B3LYP run on TiBa₃O₅ (space group I4/mcm), +1% (110) biaxial strain finished: computed minimum direct energy gap = 4.431 eV
GGA-PBEsol run on FeTiO₃ (space group R3c), external pressure of 5 GPa finished: magnetic moment = 0.80 μB per atom